Crystal & Symmetry & Case & Method & Result \\
\hline
Al2Mg5Ca & C2/m, No. 12 & - & PBEsol & density of states N(E) averaged over approximately EF ± 0.4 eV 0.384 states/eV per atom \\
Nb2Ta2HfC5 & R-3m, No. 166 & - & HSE06 & density of states N(E) averaged over approximately EF ± 0.4 eV 0.237 states/eV per atom \\
MnCo2Al & P4/mmm & - & HSE06 & density of states N(E) averaged over approximately EF ± 0.4 eV 0.569 states/eV per atom; spin polarisation in the vicinity of the Fermi level -37.08 %; maximum site-projected spin moment 3.561 μ_B \\
La3GaO & C2/m & neutral O vacancy, 30-atom cell & r2SCAN & density of states N(E) averaged over approximately EF ± 0.4 eV 0.898 states/eV per atom \\
Mo2ReTi5 & Pmm2, No. 25 & - & LDA & density of states N(E) averaged over approximately EF ± 0.4 eV 1.402 states/eV per atom \\
Al2RuMo5 & P-4m2, No. 115 & - & r2SCAN & density of states N(E) averaged over approximately EF ± 0.4 eV 0.541 states/eV per atom \\
Ca5Sb3 & P63/mcm, No. 193 & Pb-on-Sb substitution, 1/12 substitution & PBEsol & density of states N(E) averaged over approximately EF ± 0.4 eV 0.325 states/eV per atom \\
Al12NiRu & Amm2, No. 38 & - & HSE06 & density of states N(E) averaged over approximately EF ± 0.4 eV 0.337 states/eV per atom \\
Co4AsSb3 & Pmm2 & Sn substituting for As, 1 in 4 & r2SCAN & density of states N(E) averaged over approximately EF ± 0.4 eV 0.664 states/eV per atom \\
Ru2Ti3 & P4/mmm, No. 123 & neutral Ti-on-Ru antisite (site 2 of 2), calculated in a cell of 40 atoms & r2SCAN & density of states N(E) averaged over approximately EF ± 0.4 eV 0.648 states/eV per atom \\
IrMg2Ca & Cmcm, No. 63 & Ag-on-Mg substitution, 1/16 substitution & r2SCAN+SOC & density of states N(E) averaged over approximately EF ± 0.4 eV 0.418 states/eV per atom \\
CuRu2Ti3 & P4/mmm, No. 123 & - & PBEsol & density of states N(E) averaged over approximately EF ± 0.4 eV 0.674 states/eV per atom \\
ordered PtS0.2Se1.6Te0.2 & P3m1, No. 156 & - & r2SCAN+rVV10 & density of states N(E) averaged over approximately EF ± 0.4 eV 0.244 states/eV per atom \\
Ir4ZrMg3 & P4/mmm, No. 123 & Pt-on-Ir substitution, 1/16 substitution & r2SCAN+SOC & density of states N(E) averaged over approximately EF ± 0.4 eV 0.353 states/eV per atom \\
Cr2TiS6 & C2/m, No. 12 & - & rVV10 & density of states N(E) averaged over approximately EF ± 0.4 eV 0.532 states/eV per atom; spin polarisation in the vicinity of the Fermi level 68.87 %; maximum site-projected spin moment 2.265 μ_B \\
GaRh4La2As3 & C222, No. 21 & Pd-on-Rh substitution (site 2 of 3), 1/12 substitution & HSE06 & density of states N(E) averaged over approximately EF ± 0.4 eV 0.443 states/eV per atom \\